Simulation summary

With optB88-vdW, we obtain for La1 Pt2 Y1 in Amm2 a density of states within about 0.2 eV of the Fermi level of 0.676 states/eV per atom and a mean Fermi velocity of 4.873 10⁵ m/s.
Calculations on TaMo6 in R-3m (+2% biaxial strain in the (0001) plane) with r2SCAN+SOC yield a calculated band gap of 0.00 eV.
With r2SCAN meta-GGA, we obtain for SrAu2Al3 in P6/mmm a volume of 20.0 Å³/atom.
Calculations on Al4 Ti5 Zn1 in P4/mmm with vdW-DF3-opt2 yield a volume of 15.7 Å³/atom.
Calculations on Al1 Cl6 Cs2 K1 in Fm-3m with HSE06 hybrid DFT yield a calculated smallest direct gap of 6.037 eV.
With r2SCAN+SOC, we obtain for La3Zn2Ga in P4/mmm a volume of 26.6 Å³/atom.
With r2SCAN meta-GGA, we obtain for Si1 Ta1 in Pnma a density of states within about 0.2 eV of the Fermi level of 0.465 states/eV per atom.
With PET-OMAD-S (machine-learned potential), we obtain for Bi2 Cd1 Sn1 in I-42d an elastic constant C44 of 15.05 GPa, a Poisson's ratio (Hill average) of 0.359, a longitudinal speed of sound in a polycrystal of 2.649 km/s, a transverse speed of sound in a polycrystal of 1.243 km/s and an elastic Debye temperature of 124.5 K.
With HLE16, we obtain for Br5 Fr1 K4 in Immm (uniaxial strain ε = +3.6% along [010]) a calculated band gap of 6.22 eV.
Calculations on Hf6 Se3 Te1 in Amm2 (ε_biax = +1.5% in the (001) plane) with r2SCAN+D3(BJ) (remark: without LO-TO splitting) yield a highest zone-center phonon frequency of 204 cm-1.
With HSE06 hybrid DFT, we obtain for CuPO2 in I-42d (remark: doubtful: it relaxed to a cell whose proportions differ from the given one's by over 8%) a volume of 12.1 Å³/atom.
Calculations on Ca3 Ga1 O1 in Pm-3m with WC yield a density of states within about 0.4 eV of the Fermi level of 0.573 states/eV per atom.